Computed values

Ti2TaAl3 [Cmmm] by DFT (r2SCAN) → interband ε2 (0.5 eV) 63, interband ε2 (0.75 eV) 32, interband ε2 (1 eV) 28, interband ε2 (1.25 eV) 24, interband ε2 (1.5 eV) 21, interband ε2 (2 eV) 16
Y2Ni2Ga [Cmmm] by DFT (r2SCAN) → interband ε2 (0.5 eV) 64, interband ε2 (0.75 eV) 41, interband ε2 (1 eV) 29, interband ε2 (1.25 eV) 24, interband ε2 (1.5 eV) 23, interband ε2 (2 eV) 17
Sr4AgZn3 [Pmm2, #25] by DFT (r2SCAN) → interband ε2 (0.5 eV) 68, interband ε2 (0.75 eV) 44, interband ε2 (1 eV) 28, interband ε2 (1.25 eV) 18, interband ε2 (1.5 eV) 12, interband ε2 (2 eV) 6.8
LaRhN [P42/mmc] by DFT (r2SCAN) → interband ε2 (3 eV) 8.0, interband ε2 (5 eV) 6.5
ScMgRhCu [F-43m] by DFT (r2SCAN) → interband ε2 (3 eV) 11, interband ε2 (5 eV) 8.5
YPdZnSi2 [I-4m2, #119] by DFT (r2SCAN) → interband ε2 (3 eV) 17, interband ε2 (5 eV) 9.2
Ni9PtGe2 [P4/mmm, #123] by DFT (r2SCAN) → interband ε2 (3 eV) 10, interband ε2 (5 eV) 7.1
IrAlSi [Pmn21] by DFT (r2SCAN) → interband ε2 (3 eV) 14, interband ε2 (5 eV) 13
Ti2CuGa3 [Cm] by DFT (r2SCAN) → interband ε2 (3 eV) 15, interband ε2 (5 eV) 19
VPt5Ge [P4/mmm, #123] by DFT (r2SCAN) → interband ε2 (3 eV) 25, interband ε2 (5 eV) 7.6
Mg5Zn4Ga [P4/mmm, #123] by DFT (r2SCAN) → interband ε2 (0.5 eV) 119, interband ε2 (0.75 eV) 99, interband ε2 (1 eV) 51, interband ε2 (1.25 eV) 22, interband ε2 (1.5 eV) 12, interband ε2 (2 eV) 6.0
SrIn2As [Amm2] by r2SCAN+rVV10 → interband ε2 (3 eV) 14, interband ε2 (5 eV) 5.2
Cu5P [C2/m, #12] by DFT (r2SCAN) → interband ε2 (3 eV) 12, interband ε2 (5 eV) 7.3
LaZnAl2 [Pnma, #62] by DFT (r2SCAN) → interband ε2 (0.5 eV) 50, interband ε2 (0.75 eV) 29, interband ε2 (1 eV) 21, interband ε2 (1.25 eV) 22, interband ε2 (1.5 eV) 22, interband ε2 (2 eV) 23
SrCa2 [I4/mmm] by DFT (r2SCAN) → interband ε2 (3 eV) 1.7, interband ε2 (5 eV) 2.3
NiIrSb [P4/nmm, #129] by DFT (r2SCAN) → interband ε2 (3 eV) 14, interband ε2 (5 eV) 8.6